Formula  Symmetry  Case  Theory  Remark  Result
cubic VPbO₃  -  -  PBEsol  -  density of states within about 0.2 eV of the Fermi level 0.357 states/eV per atom
WRb₂ClI₂Br₃  Fmm2  -  r2SCAN+SOC  -  density of states within about 0.2 eV of the Fermi level 0.945 states/eV per atom
Al₃Ni₂  I4/mmm  -  PBEsol  -  density of states within about 0.2 eV of the Fermi level 0.268 states/eV per atom
BiEu₂Sb₂  Immm  -  PBEsol+U+SOC  -  density of states within about 0.2 eV of the Fermi level 0.433 states/eV per atom; largest spin moment on one atom 6.697 μB; largest orbital moment on one atom, in size 0.038 μB
Al₆Ag₂CoRu  P3m1  -  r2SCAN  -  density of states within about 0.2 eV of the Fermi level 0.337 states/eV per atom
GaTi₂C MAX phase  P6₃/mmc  under uniaxial strain of -1.2% in the [0001] direction  PBEsol  -  density of states within about 0.2 eV of the Fermi level 0.337 states/eV per atom; energy relative to the unstrained cell 1.695 meV/atom; uniaxial stress, positive in tension -3.187 GPa
PdSrP  P6₃/mmc  -  HSE06  -  density of states within about 0.2 eV of the Fermi level 0.284 states/eV per atom
CuCd₄O₅  R3m  under 8 GPa  PBEsol  -  density of states within about 0.2 eV of the Fermi level 0.350 states/eV per atom; spin polarisation near the Fermi level -44.11 %; largest spin moment on one atom 0.342 μB
PbCuAu₂S₄  I4̄2m  -  PBEsol  -  density of states within about 0.2 eV of the Fermi level 0.616 states/eV per atom
Sn₄ZnCu₃La₂  P4̄m2  -  LAK  -  density of states within about 0.2 eV of the Fermi level 0.276 states/eV per atom
A15 IrTi₃  Pm3̄n  -  revTPSS  doubtful: the cells may differ in a second way, such as a distortion that only some of them made, so their differences needn't come from the stated change  density of states within about 0.2 eV of the Fermi level 1.349 states/eV per atom
Hf2Ti2In  Pmmm  +2% biaxial strain in the (001) plane  HLE17  -  density of states within about 0.2 eV of the Fermi level 1.235 states/eV per atom